First-principles data

According to HSE06 on r²SCAN geometries, a Ga atom (bonded to 5 O; 3.18 Å from the defect) at an O vacancy (charge +2; the missing O was bonded to 2 Ga and 1 Zn; nearest metals Ga at 1.8 Å, Zn at 2.4 Å, Ga at 2.5 Å, Ga at 3.2 Å and Ga at 3.5 Å) in amorphous Ga-Zn-O with Ga:Zn = 5:1 (remark: such values missed their lab check; a learned potential made the glass) has a ⁷¹Ga NMR quadrupolar coupling parameter C_Q of 15.5 MHz.
At the LAK on r²SCAN geometries level, C-doped InSb (F-43m, 2.3×10²⁰ cm⁻³, 1.56% of Sb sites substituted) (periodically repeated neutral impurity, at the pure host's r2SCAN+rVV10 lattice constants, SOC not included) (remark: not checked against measurements) shows a number of valence-band holes per acceptor of 1.
According to ωB97X-D3(BJ), the gas-phase silylation Sc(N(CH3)2)3 + Si2H6 → Sc(N(CH3)2)2(SiH3) + SiH3N(CH3)2 has a reacting Sc-N bond length in reactant 1 of 2.00 Å, a Mayer bond order of the reacting Sc-N bond in the first reactant of 0.88, a Hirshfeld charge q_Sc in reactant 1 of 0.68 e, a Si-Si bond length (reacting bond, second reactant) of 2.33 Å, a Mayer bond index of the reacting Si–Si bond of the second reactant of 0.95 and a q(Si) (Hirshfeld, reacting atom of reactant 2) of 0.2 e.
According to LAK ΔSCF on r²SCAN geometries, an added N atom (bonded to 1 Ti at 1.84 Å and 3 Hf at 2.18 to 2.63 Å; 2.1 Å into the monoclinic HfO2(010) from the electrode's outer plane) at N on O's site (2.1 Å into the monoclinic HfO2(010) from the electrode's outer plane) in a stack of monoclinic HfO2(010) between TiN(001) electrodes with 3.7 more O per nm² (remark: atoms' shifts narrowly missed their lab check; one small model of the interface) has a Fermi-level-referenced N 1s binding energy (calibrated with one measured line) of 395.77 eV and a ΔBE of N 1s (reference: mean line inside the electrode, defect absent) of -1.33 eV.
According to RPBE on r²SCAN geometries, Sb hopping between interstitial positions in WC in P-6m2 (remark: not checked against measurements) has a barrier to migration parallel to the (001) plane of 4.30 eV, an upper bound on the 3D migration barrier of 5.89 eV and a highest saddle-point energy along the Sb diffusion path relative to bulk Sb of 16.94 eV.
According to r²SCAN+rVV10//rev-vdW-DF2, Al(CH3)2 on NiAl(110), Al/Ni-terminated, precovered with EtCp at 3.0 nm⁻² (surface cell area 1.64 nm²) (remark: the same calculation in rev-vdW-DF2 missed its lab check on clean surfaces) has a formation energy E_f with respect to solid aluminum and gaseous CH4 and H2 of 0.90 eV.
According to HSE06 on r²SCAN geometries, an O atom (bonded to 3 In and 1 Zn; 2.46 Å from the defect) at an O vacancy (charge +2; the missing O was bonded to 3 In and 1 Zn; nearest metals In at 2.0 Å, Zn at 2.2 Å, In at 2.2 Å, In at 2.9 Å and Zn at 3.1 Å) in amorphous In-Ga-Zn-O (In:Ga:Zn = 10:1:1) (remark: such values missed their lab check; a learned potential made the glass; includes a lasting rearrangement of the glass) has an oxygen-17 quadrupolar coupling C_Q of 3.63 MHz.
At the ωB97M-V//r²SCAN+rVV10 level, the reaction Zr(PEt3)2* + 4 F* → Zr vacancy + ZrF4(PEt3)2(g) at a top Zr atom (originally bonded to 6 F; already out on the surface, 6.4 Å from its lattice site) on surface-fluorinated monoclinic ZrO2(-111) (F coverage: 18.0 atoms/nm²) (rebuilt surface, 1.33 nm² simulation cell) (remark: not checked against measurements; crowded by its periodic images; the surface has many rebuilt forms, and lower ones may exist; the surface is metastable, as it has a lower form) shows an etch product desorption energy of 4.31 eV.
At the DD-r²SCAN level, Zr at the Si position neighboring Zr at the Si position in quartz (SiO2) in P3221 (net spin moment: 0 μB for charge 0, 1 μB for charge -1, metastable defect configuration for charge -1) (remark: the same atoms are lower as another defect; the pair isn't bound at some charges; one vibration describes it poorly; such barriers missed their lab check, and real ones can be far lower) shows a height of the crossing point above the initial-state minimum in the configuration coordinate diagram, electron capture at q = 0 of 0.00 eV and an activation barrier for capture of an electron at charge 0, Marcus model of 0.00 eV.
At the optB86b-vdW on r²SCAN geometries level, Bi at the C position in Ta2C in P-3m1 (chemical-potential range limited by precipitation of the pure elements or by vacancies forming spontaneously, without other compounds as competing phases) (remark: not checked against measurements) shows a solution energy of Bi under Ta-rich conditions, relative to bulk Bi of 8.77 eV and a solution energy of Bi under C-rich conditions, relative to bulk Bi of 10.76 eV.
According to ωB97M-V//ωB97X-D3(BJ), the gas-phase ligand-exchange pathway from Mo(CH2CHCH2)4 + SiH3N(CH3)2 to Mo(CH2CHCH2)3(N(CH3)2) + SiH3CH2CHCH2 (remark: not checked against measurements) has a 298 K reaction enthalpy of 81.9 kJ/mol, a ΔG_rxn (100 °C, 1 bar) of 67.1 kJ/mol, a ΔG_rxn (200 °C, 1 bar) of 63.7 kJ/mol, a ΔG_rxn (300 °C, 1 bar) of 60.3 kJ/mol and a ΔG_rxn (400 °C, 1 bar) of 57.0 kJ/mol.
According to HSE06 on r²SCAN+rVV10 geometries, magnesium- and silicon-codoped wurtzite Al0.67Sc0.33N, with 4.17% and 4.17% of cation sites occupied, respectively (fully relaxed, one Al28Sc16Si2Mg2N48 SQS, lowest unconstrained polarization switching pathway found for 48 f.u.) has a theoretical band gap (at the transition state) of 3.92 eV.
According to PBE0-D3(BJ)//ωB97X-D3(BJ), the gas-phase ion-pair formation e⁻ + Mn(EtCp)(OH) → Mn(EtCp)⁺ + OH⁻ + e⁻ (remark: not checked against measurements) has a thermodynamic threshold (T = 0 K) of 9.00 eV.
According to RPBE on r²SCAN geometries, vacancy-mediated migration of Na in ScAl in Pm-3m (on the Al sublattice, in a pair with one Al vacancy) (remark: not checked against measurements) has an E_b(solute–vacancy), with E_b > 0 for attraction of -0.02 eV.
At the r2SCAN meta-GGA level, an O atom (bonded to 3 In and 1 Zn; 3.59 Å from the defect) at an O vacancy (charge +2; the missing O was bonded to 1 In, 1 Ga and 2 Zn; nearest metals In at 2.2 Å, Zn at 2.3 Å, Ga at 2.5 Å, Zn at 2.6 Å and In at 3.6 Å) in amorphous In-Ga-Zn-O (In:Ga:Zn = 3:2:1) (remark: not checked against measurements; a learned potential made the glass; includes a lasting rearrangement of the glass; without the cell's charged background, about 0.2 eV higher per unit of positive charge; with the core hole its sign may differ) shows an initial-state O 1s core-level binding energy shift relative to the O average in the defect-free film of 0.06 eV and a defect-induced initial-state shift in the O 1s binding energy of the same atom of 0.03 eV.
According to r²SCAN on HSE06 geometries, Be on Ga's site next to Ti on Ga's site in β-Ga2O3 in C2/m (charge +1, spin 1/2, on the Ga site with 4 O at a mean 1.84 Å and the Ga site with 6 O at a mean 2.00 Å, about Cs symmetry, nucleus: Ga with 6 O at 1.91 to 2.10 Å, 2.1 Å from the atom with the most spin, mean of 2 alike) has a C_Q(⁶⁹Ga) of 18.8 MHz and an atomic spin population (Voronoi partitioning) of -0.007 electrons.
According to DLPNO-CCSD(T)/CBS//B3LYP-D4 plus ωB97M-V/SMD solvation, Si-Si bond oxidation by H2O2 in water (silicon cluster model SiF3-SiH2SiH3) (microsolvated by 3 additional H2O, c(etchant) = 1 mol/L, oxidation in multiple steps) (remark: this method missed its lab check) has a largest free energy barrier at 25 °C measured from the reactants or any preceding minimum of 61.0 kJ/mol and a base-10 logarithm of the per-bond Eyring rate in s⁻¹ at 25 °C and an etchant concentration of 1 mol L⁻¹ of 2.1.
According to r²SCAN+rVV10 on r²SCAN geometries, cleavage through a sheet of V on Ti sites in the (100) plane of TiN in Fm-3m (2.79 V per nm² or 1 per 4 primitive cells of the plane, neutral cell, cut between atomic planes 2.12 Å apart, with Ti and N outermost on both sides) (remark: not checked against measurements) has an E_seg per V atom (bulk → relaxed cleavage surface, negative values weaken cohesion) of 0.13 eV, a relative change in relaxed work of separation with respect to the pure crystal of 1.7 % and an ideal work of separation to form two relaxed surfaces of 3.64 J/m2.
According to HSE06 hybrid DFT, Cl on O's site in monoclinic ZrO2 in P21/c (on the 4e site with 3 Zr + 1 O neighbours at a mean 2.21 Å) (remark: a lower state may be missing; a further charge may be stable; this method missed its lab check) has a most positive thermodynamically stable charge state of 1 e and a lowest stable defect charge state of -1 e.
At the r²SCAN+rVV10 level, the band of the umbrella of CH3 bonded to C (one mode per cell) at the reacting site after the step Ru(EtCp)2 → C14H17Ru* + H* (Ru(EtCp)2 dissociates at a C-H bond of an ethyl's CH3) on clean Ir(111) (cell area 1.0 nm²) (remark: not checked against measurements; the product may have lower forms) shows an IR band intensity per simulation cell (electric field along the surface normal) of 0.1 km/mol.
At the HSE06 hybrid DFT level, Mg at the Al position neighboring O at the N position in w-AlN (net charge +1, electron spin 1/2, roughly Cs local symmetry) shows a N↑ − N↓ summed over all Al atoms of -0.01 electrons, a N↑ − N↓ summed over all Mg atoms of 0.03 electrons, a N↑ − N↓ summed over all N atoms of 0.98 electrons and a N↑ − N↓ summed over all O atoms of 0.00 electrons.
At the r²SCAN+rVV10 level, polar orthorhombic (Pca21) ZrO2 with Mg on 6.25% of the cation sites and compensating vacancies on 3.12% of the O sites ((111) film, 0% biaxial strain, Zr30Mg2O62 SQS cell, homogeneous polarization switching with polar and spacer layers interchanged) shows a V_TS per cation of 33.84 Å³ and a theoretical band gap (at the transition state) of 4.13 eV.
At the HSE06 on r²SCAN geometries level, a Zn atom (bonded to 4 O at 1.89 to 2.13 Å) in amorphous Ga-Zn-O with Ga:Zn = 1:2 (undefected host, quenched structure no. 5) (remark: such values missed their lab check; a learned potential made the glass) shows a zinc-67 quadrupolar coupling C_Q of -25.4 MHz.
According to r2SCAN meta-GGA, vacancy-mediated migration of Ir in Pd2Si in P-62m (on the Pd sublattice, in a pair with one Pd vacancy) has a Bader charge on Ir in the most stable configuration of -1.57 e, a magnetic moment of the iridium atom in the minimum-energy configuration of 0 μ_B, a ground-state relaxation volume of -6.0 Å³, a d_min(Ir-Si) in the lowest-energy configuration of 2.33 Å and a d_min(Ir-Pd) in the lowest-energy configuration of 2.88 Å.
At the ωB97X-D3(BJ) level, the gas-phase abstraction reaction between Rh(EtCp)(CO)2 and NH2 yielding Rh(cyclo[C(CHCH3)CHCHCHCH])(CO)2 plus NH3 shows an entropy of activation at 298 K with respect to the free reactants (doublet channel, 1 bar standard state) of -134.8 J/(mol K) and a ΔZPE‡ (doublet, relative to separated reactants) of -3.2 kJ/mol.
According to r2SCAN meta-GGA, interstitial O near the interface of SiO2 on 4H-SiC(11-20) (0.6 Å into the amorphous SiO2 from interface 1, bonded to 2 Si at charge +2, bonded to 2 Si at charge -2, Fermi level at the VBM of 4H-SiC, against O2 molecules) (remark: one site in one model; its rebonding leaves an atom further out short of a bond; not converged with the cell's size; its depth differs with its charge; not checked against measurements) has an E^f (q = -2) of 2.22 eV.
According to HSE06 hybrid DFT, interstitial O near the interface of amorphous HfO2 on amorphous InGa3Zn2O8 (0.3 Å into the amorphous InGa3Zn2O8 from interface 1, bonded to 1 O + 2 Zn at charge +1, bonded to 2 Hf + 2 Zn at charge -2, Fermi level at the VBM of amorphous InGa3Zn2O8, against O2 molecules) (remark: one site in one model; includes a wider rearrangement of the stack; not checked against measurements) has an E^f (q = -1) of 3.09 eV and an E^f (q = -2) of 4.62 eV.
At the HSE06//r²SCAN+rVV10 level, the reaction I(g) → I(surface) on initially bare Si(100), with buckled dimers (p(2×2)), after adsorbing 1.7 I per nm² (1.18 nm² cell) (remark: r2SCAN+rVV10 missed its lab check on metals) shows an avg. reaction energy, zero to current coverage of -2.88 eV.
At the HSE06 hybrid DFT level, an O vacancy near the interface of amorphous ZrO2 on amorphous Al2O3 (2.0 Å into the amorphous ZrO2 from interface 1, at a site bonded to 3 Zr) (remark: one site in one model; the glass itself may hold the carrier; a lower electronic state wasn't relaxed; not converged with the cell's size; this method missed its lab check) shows an E_t − E_v (-1/-2), a-ZrO2 of 4.85 eV, a depth of the (-1/-2) defect level below the conduction band edge of amorphous ZrO2 of 0.21 eV, an E_t − E_v (-1/-2), a-Al2O3 of 4.89 eV and a depth of the (-1/-2) defect level below the conduction band edge of amorphous Al2O3 of 0.54 eV.
According to r2SCAN meta-GGA, cleavage through a sheet of interstitial H in the (0001) plane of Ru in P63/mmc (7.9 H per nm² or 1 per 2 primitive cells of the plane, neutral cell, cut between atomic planes 2.13 Å apart, with H on the relaxed surface after cleaving) has a work function Φ (of the face with H) of 5.08 eV.
At the r²SCAN on HSE06 geometries level, Ca at the Al position neighboring F at the O position in corundum (Al2O3) (charge +2, spin 1, about C1 symmetry, nucleus: O with 4 Al at 1.88 to 2.13 Å and 1 O at 2.14 Å, 7.11 Å from the atom with the most spin) shows an e²qQ/h for ¹⁷O of -7.26 MHz and an atomic spin population (Voronoi partitioning) of 0.432 electrons.
According to HSE06 hybrid DFT, Al on Hf's site next to N on O's site in HfO2 in Pca21 (charge -1, spin 1/2, on the O site with 3 Hf at a mean 2.10 Å, about C1 symmetry, nucleus: O with 3 Hf at 2.02 to 2.10 Å, 2.9 Å from the atom with the most spin) (remark: the electron may be partly the host's own) has a ¹⁷O principal hyperfine coupling constant (smallest in magnitude) of -4.49 MHz, an oxygen-17 hyperfine interaction tensor eigenvalue with the middle absolute value of -4.56 MHz, a ¹⁷O principal hyperfine coupling constant (largest in magnitude) of -12.7 MHz and a core-polarization contribution to the ¹⁷O isotropic hyperfine coupling constant of 1.95 MHz.